When Ag2Na3Te10Tm5 [C2/m] (element: Ag) is calculated with r2SCAN, harmonic, the softest optical mode frequency at the Γ point (r2SCAN, negative for an unstable mode) is 8 cm^-1, the maximum Γ-point phonon frequency ω_max (r²SCAN, no non-analytic term correction) is 164 cm^-1, the ω_min at cell-doubling q-points (r2SCAN, negative if imaginary) is -12 cm^-1, the phonon ω_min (r2SCAN, negative if imaginary, else 0) is -12 cm^-1 and the maximum phonon frequency (r2SCAN) is 180 cm^-1.
We ran harmonic phonons (r2SCAN, with PBE+U+D3's Born charges) on CrF3Tl [I4/mcm] and found that its softest optical mode frequency at the Γ point (r2SCAN, negative for an unstable mode) is 45 cm^-1, its maximum Γ-point phonon frequency ω_max (r²SCAN, no non-analytic term correction) is 510 cm^-1, its ω_min at cell-doubling q-points (r2SCAN, negative if imaginary) is 30 cm^-1, its phonon ω_min (r2SCAN, negative if imaginary, else 0) is 0 cm^-1, its maximum phonon frequency (r2SCAN) is 567 cm^-1 and its average phonon frequency ⟨ω⟩ calculated with r2SCAN is 191 cm^-1.
When Cl2Mg [Pa-3] is calculated with r2SCAN, harmonic, the softest optical mode frequency at the Γ point (r2SCAN, negative for an unstable mode) is 93 cm^-1, the maximum Γ-point phonon frequency ω_max (r²SCAN, no non-analytic term correction) is 295 cm^-1, the ω_min at cell-doubling q-points (r2SCAN, negative if imaginary) is 69 cm^-1, the phonon ω_min (r2SCAN, negative if imaginary, else 0) is 0 cm^-1, the maximum phonon frequency (r2SCAN) is 357 cm^-1 and the average phonon frequency ⟨ω⟩ calculated with r2SCAN is 188 cm^-1.
We ran r2SCAN, harmonic on RbTlBr3 [Fm-3m] (element: Rb) and found that its softest optical mode frequency at the Γ point (r2SCAN, negative for an unstable mode) is -35 cm^-1, its maximum Γ-point phonon frequency ω_max (r²SCAN, no non-analytic term correction) is 147 cm^-1, its ω_min at cell-doubling q-points (r2SCAN, negative if imaginary) is -34 cm^-1, its phonon ω_min (r2SCAN, negative if imaginary, else 0) is -35 cm^-1 and its maximum phonon frequency (r2SCAN) is 168 cm^-1.